First-principles data

* low-density a-InGaZnO$_4$ model with ρ = 5.24 g·cm⁻³, O atom (neighbours Zn at 1.92 Å (which has 4 O), Zn at 2.01 Å (3 O), In at 2.07 Å (5 O), In at 2.42 Å (5 O)), melt-quench model no. 1, without defects, 1 eV smearing, energy calibration from the experimental ZnO peak position: r²SCAN with a full core hole (remark: not checked against measurements; a learned potential made the glass) O K-edge absorption cross section at the 1st of 3 peaks 0.85 Mb, O K-edge XANES peak height (absolute cross section, 2nd of 3 peaks) 0.79 Mb, peak absorption cross section σ$_{peak}$ at the oxygen K edge (3rd peak out of 3) 0.68 Mb
* amorphous In-Ga-Zn-O (In:Ga:Zn = 3:2:1), Zn atom (bonded to 4 O; 3.68 Å from the defect) at interstitial H (charge +1; as a hydroxyl; nearest metals Ga at 2.4 Å, Zn at 2.5 Å, Ga at 3.1 Å, In at 3.2 Å and Zn at 3.7 Å): LAK on r²SCAN geometries (remark: such values missed their lab check; a learned potential made the glass) ⁶⁷Zn quadrupole coupling constant (C_Q) 21.0 MHz
* clean C54-TiSi$_2$(001), reaction [C5H4N]* + Hf(NMe2)4 → NMe2* + [C5H4N]Hf(NMe2)3* (Hf(NMe2)4 = tetrakis(dimethylamido)hafnium) at a full inhibitor layer of pyridine (bound by pyridine → C5H4N* + H*; 3.8 per nm²), lateral cell area 1.57 nm², under 10 Pa of gas: transition-state theory on rev-vdW-DF2//r²SCAN+rVV10 (remark: not checked against measurements; from a constrained structure, not a true saddle; the final products' energy is unknown; the slab has a lower form; with estimated vibrations) log₁₀ of the net reaction rate per surface site (s⁻¹) at 150 °C, side reactions ignored -42.9, log₁₀ of the net reaction rate per surface site (s⁻¹) at 250 °C, side reactions ignored -36.1, log₁₀ of the net reaction rate per surface site (s⁻¹) at 350 °C, side reactions ignored -31.4
* monoclinic hafnium oxide [P2$_1$/c], N on the O site adjacent to a H interstitial defect, O site surrounded by 3 Hf atoms averaging 2.08 Å away, m$_{tot}$(q = +1) = 1 μB, m$_{tot}$(q = 0) = 0 μB: HSE06 (remark: one charge is never the lowest (negative U)) mass-weighted displacement ΔQ between charge states +1 and 0 2.84 amu^½ Å, maximum atomic displacement between charge states +1 and 0 0.24 Å
* CsCl-type RuGa, monocrystalline with (111) top facet, current flow along [10$\bar{1}$], zero surface specularity: r²SCAN + a Boltzmann size-effect model (remark: not checked against measurements; its bulk resistivity comes from a calculation that missed its lab check) square-wire resistivity at 295 K and 5 nm linewidth 22.1 uOhm cm, square-wire resistivity at 295 K and 10 nm linewidth 16.0 uOhm cm, square-wire resistivity at 295 K and 20 nm linewidth 13.0 uOhm cm
* H/Pt(111) with 7.5 H atoms nm⁻² adsorbed on the originally clean surface, reaction H(g) → H(surface), lateral cell area of 0.80 nm²: r²SCAN+rVV10 (remark: this method missed its lab check; r2SCAN+rVV10's magnetism here may be an artefact) average reaction energy from zero to this coverage -2.88 eV
* 4H-polytype SiC, (000$\bar{1}$) surface with bilayer steps, remaining dangling bonds terminated by H, reaction GeH4(g) → GeH3* + H* (dissociative adsorption; GeH3 goes to the C atom and H to the Si atom) at an atom of a step's edge and a top atom bonded to it (bare Si and bare C), 2.62 nm² slab cell: rev-vdW-DF2//r²SCAN+rVV10 (remark: r2SCAN+rVV10 missed its lab check on barriers) energy barrier measured from the adsorbed state 0.35 eV, apparent activation energy (TS relative to the separated reactants) 0.01 eV, energy barrier of the reverse step 2.75 eV, overall reaction barrier, maximum energy rise from any state to a subsequent state 0.35 eV
* MoOCl* dissociation to MoCl* + O* on O/Mo(110) with an initial coverage of 10.7 O atoms/nm², simulation cell of 1.12 nm² in the surface plane: rev-vdW-DF2 (remark: the layer has a lower arrangement that the search missed; the barrier may be too high, as the path starts above the reactants' lowest state; the saddle has no imaginary mode on a rigid slab; the layer rearranges into a higher form than its reference, and a lower one may exist) TS Mo···O distance (bond cleavage) 2.57 Å, Bader charge on the adsorbate in the transition state (net) -0.97 e, ΔE$_{ZPE}$‡ for the forward reaction -0.03 eV
* the aqueous equilibrium [MoO2(C2H3O2)(OH)(H2O)2] ⇌ [MoO3(C2H3O2)]⁻ + 2 H2O + H⁺, ligand, in any protonation state: acetate: LC-ωPBE-D3(BJ)/SMD//B3LYP-D4 with no outer waters and a literature proton hydration energy (remark: the same calculation in ωB97M-V/SMD missed its lab check; the method's mean absolute error on like measurements is 4.1 log units) pKa value at 25 °C -0.6
* H$_3$O⁺-assisted hydrolysis of Zr(OH)$_3$–OZr(OH)$_3$ (a cluster mimicking ZrO$_2$) at the Zr–O bond in water, 3 additional explicit water molecules, 1 M etchant, hydrolysis: r²SCAN-D4/SMD//B3LYP-D4 (remark: this method missed its lab check; the change with temperature is unreliable; the metal has fewer neighbors than in many solids, so may react far more easily than its film; the metal may hold too few waters; ωB97M-V's barriers on metals are below measured ones; forms with a further bridge, which can be much lower, were left out) log10 of the Eyring rate constant per bond (s⁻¹) at 80 °C and 1 M etchant 5.3, log10 of the Eyring rate constant per bond (s⁻¹) at 160 °C and 1 M etchant 6.5
* Si(110) surface with each topmost Si atom bonded to one H atom, etch step H(g) → H (on the site's own Si), with the surface's Si-Si (the named bond) parted (the first reaction of H• near the Si-Si back bond of (*Si)(*SiH)SiH2; once the site has reacted with 1 H2), periodic slab with a lateral area of 1.25 nm²: r²SCAN+rVV10 change in zero-point energy from the separated reactants to the product 0.19 eV
* a-SiO$_2$ (4.1 OH/nm²), band of the symmetric Si-Cl stretch of Cl bonded to Si (mixed with the torsion of OH bonded to Si; skeletal bend at Si bonded to two Cl and two O; one mode per cell) at the reacting site after the step O-H* + O-SiCl3* → (O)2SiCl2* + HCl (earlier: SiCl4 binds at O-H and loses Cl as HCl), lateral cell size 1.5 nm²: rev-vdW-DF2 (remark: one small patch, and a learned potential made the glass; the product may have lower forms) average interatomic distance in the bonds that stretch 2.031 Å
* gas-phase reaction YCp2Br → YCp2 + Br: a collision-limit estimate on r²SCAN-D4//PBE0-D3(BJ) (remark: not checked against measurements) upper-bound log10 k(p→∞) at 200 °C, with k in s⁻¹ -34.5, upper-bound log10 k(p→∞) at 300 °C, with k in s⁻¹ -25.4, upper-bound log10 k(p→∞) at 400 °C, with k in s⁻¹ -18.9
* amorphous ternary oxide containing gallium and zinc in a mole ratio of 1 to 2, O atom (bonded to 1 Ga and 3 Zn; 3.18 Å from the defect) at interstitial H (charge -1; as a hydroxyl; nearest metals Ga at 2.3 Å, Zn at 2.4 Å, Ga at 2.7 Å, Ga at 2.8 Å and Zn at 2.9 Å): LAK on r²SCAN geometries (remark: such values missed their lab check; a learned potential made the glass; metals trap two of the electrons, and in HSE06 such forms are almost never as stable as charge +1; the sign means little, as η is near 1) ¹⁷O quadrupole coupling constant (C_Q) -2.80 MHz
* NaZn4Sb3 [P63/mmc], r2SCAN structure: HSE06 + Boltzmann transport with a constant mean free path (remark: the same calculation in r2SCAN missed its lab check; its Fermi surface is small, so slight doping could change this greatly; it has a gap, or nearly one, in some functional, so may be no metal; the mean Hall coefficient's sign depends on the scattering that is assumed; may not be converged; so anisotropic that a polycrystal's value can lie far from the mean) ordinary R$_H$ at 295 K (H ∥ a, low-field limit, negative if electron-like) 335 ×10⁻¹⁰ m³/C, initial slope dρ_H/dB of the ordinary Hall resistivity at 295 K for B ∥ c (negative if electron-like) -589 ×10⁻¹⁰ m³/C, ordinary Hall effect (OHE) coefficient averaged over orientations at 295 K (weak field, negative for electrons) 26.7 ×10⁻¹⁰ m³/C
* the reaction TiCpCl2* + AlH(CH3)2Cl* → TiHCpCl2* + Al(CH3)2Cl* on Al-terminated Al3Ti(110): harmonic transition-state theory on RPBE//rev-vdW-DF2 (remark: a much lower path may exist) log10 of the forward rate constant in site⁻¹ s⁻¹ at 200 °C and unit coverages 0.4, log10 of the forward rate constant in site⁻¹ s⁻¹ at 300 °C and unit coverages 2.6, log10 of the forward rate constant in site⁻¹ s⁻¹ at 400 °C and unit coverages 4.1
* RuAl [Pm-3m], in tension along [110], other stresses relaxed: PBEsol (remark: past the first instability in r2SCAN) σ$_{true}$ (tension, ε = 32.5%) 37.1 GPa
* isolated Ru adatom on Cu(100) with 25% Zr in the top layer: PBEsol (remark: not checked against measurements; the adatom is metastable, as it's lower once it enters or rearranges the surface; it may sink or react before it hops; probably depends on the cell's size; the added element's arrangement is assumed) surface migration energy by the hopping mechanism, easiest direction 0.549 eV, adatom–substrate atom exchange barrier 0.021 eV
* WCl$_6$ on clean TiN(100), intact molecule, surface coverage 0.86 nm^-2: r²SCAN+rVV10 (remark: at best metastable, as a reacted form is lower in r2SCAN+rVV10) deformation energy of the substrate 0.69 eV, ΔE$_{def}$ of the adsorbate 1.79 eV, adsorbate-surface interaction energy relative to the deformed fragments -7.19 eV, nonlocal dispersion contribution to the adsorption energy -0.67 eV
* gas-phase reaction Si(CH2SiMe3)(OMe)3 → Si(OMe)3 + CH2SiMe3: a collision-limit estimate on CCSD(T)//PBE0-D3(BJ) (remark: not checked against measurements) upper-bound log10 k(p→∞) at 200 °C, with k in s⁻¹ -24.6, upper-bound log10 k(p→∞) at 300 °C, with k in s⁻¹ -16.7, upper-bound log10 k(p→∞) at 400 °C, with k in s⁻¹ -11.1
* alpha-ThSi2-type lanthanum disilicide [I4$_1$/amd]: PBEsol (remark: not checked against measurements) areal ballistic conductance for transport normal to the (001) plane 0.620 ×10¹⁵ S/m², areal ballistic conductance for transport normal to the (100) plane 0.615 ×10¹⁵ S/m², areal ballistic conductance for transport normal to the (110) plane 0.623 ×10¹⁵ S/m², areal ballistic conductance for transport normal to the (101) plane 0.613 ×10¹⁵ S/m², areal ballistic conductance for transport normal to the (111) plane 0.624 ×10¹⁵ S/m², average Sharvin conductance per unit area over all plane orientations 0.628 ×10¹⁵ S/m²
* adsorbate-free Rh(111), O atom (bonded to 3 Rh of the surface) of reacted N2O (split into N2 (on Rh) and O (on Rh)), areal coverage of 1.01 per square nanometer: r²SCAN on r²SCAN+rVV10 geometries (remark: other products may be lower) atoms-in-molecules (AIM) charge on O in the ground state -0.75 e, Bader charge on core-ionised O, counting the hole's positive charge -0.62 e, adsorbate Bader electron gain in the core-hole state (overstates charge transfer) 0.87
* gas-phase reaction Ir(allyl)(CO)2 → Ir(allyl)(CO) + CO: CCSD(T)//PBE0-D3(BJ) (remark: not checked against measurements) BDE at 298 K 233.0 kJ/mol
* reaction Al(acac)(CH3)2* → Al(acac)(CH3)* + CH3* on Al/Rh-terminated RhAl(110), acac: acetylacetonate: RPBE//rev-vdW-DF2 (remark: this method puts whole depositions too far uphill) reaction energy E$_{rxn}$, non-interacting separate adsorbates -0.43 eV
* amorphous In-Ga-Zn oxide (In:Ga:Zn = 2:1:1), In atom (neighbours O at 2.06, 2.09, 2.12 and 2.30 Å; H at 1.85 Å; nearest metal Ga at 3.11 Å; 1.85 Å from the defect) at an O vacancy holding two H (charge 0; as two H on metals; the missing O was bonded to 4 In; nearest metals In at 1.9 Å, In at 2.4 Å, In at 2.6 Å, In at 3.5 Å and In at 3.6 Å): r²SCAN ΔSCF (remark: not checked against measurements; a learned potential made the glass; includes a lasting rearrangement of the glass) indium 3d core-level binding energy minus its mean value in the film without defects 0.11 eV
* intermediate of the gas-phase silylation Ir(acac)(CO)2 + SiHCl3 → Ir(SiCl3)(CO)2 + Hacac, singlet, whose only reacting bonds are the old Ir-O and the new Ir-Si; Hacac: acetylacetone (enol), acac: acetylacetonate: PW6B95-D3(BJ)//ωB97X-D3(BJ) (remark: not checked against measurements) relative enthalpy ΔH at 298 K (isolated reactants taken as zero) -43.4 kJ/mol
* CF$_2$ adsorbed on bare wurtzite-phase ZnO(10$\bar{1}$0), intact molecule, surface coverage 0.75 nm^-2: rev-vdW-DF2//r²SCAN+rVV10 (remark: not checked against measurements; a bond of the surface opens) E$_{slab}$+ads − E$_{slab}$ − E$_{ads}$,free -2.23 eV
* hydroxylated α-Al$_2$O$_3$(0001) (15.3 bridging OH/nm²), Ga atom (bonded to Cl, and to O of the surface) of intact adsorbed GaCl, areal coverage of 0.73 per square nanometer: r²SCAN+rVV10 (remark: partly dissociated, with a bond stretched by over 18%) Ga-Cl bond distance 2.63 Å, d(Ga–O_surf) 2.17 Å, vertical position with respect to the top non-H surface atom prior to adsorption 1.9 Å
* single Sb atom on freestanding 1T-ZrS$_2$ monolayer with two S vacancies at nearest sites on opposite faces: rev-vdW-DF2 on r²SCAN+rVV10 geometries (remark: not checked against measurements; may not be converged; the empty opening is metastable; leaving the opening costs more) through-plane migration barrier across the sheet from the landing site 1.53 eV
* amorphous ternary oxide containing indium and gallium in a mole ratio of 1 to 5, interstitial H (charge 0; as H on metal; nearest metals Ga at 2.1 Å, Ga at 2.2 Å, Ga at 2.9 Å, Ga at 2.9 Å and In at 3.1 Å): HSE06 on r²SCAN geometries (remark: not checked against measurements; a learned potential made the glass; the structure isn't a minimum in HSE06; this form is never the stable one in HSE06) root-mean-square width of the entire electron spin resonance spectrum arising from indium, gallium and hydrogen hyperfine interactions 21.0 mT, standard deviation of the complete electron paramagnetic resonance line shape from hyperfine coupling to all indium, gallium and hydrogen nuclei but the single largest contributor 6.9 mT, normalized participation ratio of the spin density (~180-atom cell) 0.019
* F solute at the CSL-matched Rh(111)‖Ti(0001) interface, area per solute 1.00 nm², surface cell ratio 16:13, relative rotation 13.9°, residual Ti strain 1.6% / 1.6%: RPBE (remark: not checked against measurements; an idealized interface, with no sites tried inside the Ti; a lower structure may exist) energy change on moving the solute from a substitutional site in bulk Rh to the most stable segregation site -4.13 eV
* amorphous ternary oxide containing indium and gallium in a mole ratio of 3 to 1, O atom (bonded to 4 In at 2.10 to 2.45 Å), melt-quench model no. 4, without defects: HSE06 on r²SCAN geometries (remark: such values missed their lab check; a learned potential made the glass) ¹⁷O quadrupole coupling constant (C_Q) 4.80 MHz